DFT results

| compound | symmetry | system | functional | thermopower of the undoped material at 900 K with DOS-proportional scattering [μV K⁻¹] |
|---|---|---|---|---|
| Zn2BiSb3 | P41 | temperature: 900, bands: hse06 | Boltzmann transport with scattering in proportion to the density of states (r2SCAN's bands fitted to HSE06's, with spin-orbit coupling) | -236 |